## α-cristobalite SiO₂(101) surface with 4.9 single silanol groups per nm², band of the Si-O stretch of OH bonded to Si (mixed with the bend of OH bonded to Si; motion of the slab's own bonds; the lower in wavenumber of 2 such; 2 modes per cell) at the reacting site before the step B-O-H* + Hf(NMe2)4 → B-O-Hf(NMe2)3* + HNMe2 (earlier: BCl3 binds at O-H and loses Cl as HCl, then H2O replaces the grafted group's Cl with OH, releasing HCl (twice)), supercell cross-section 1.6 nm²
DFT (PBEsol) results
remark: not checked against measurements
infrared intensity (per cell, field normal to the surface): 130 km/mol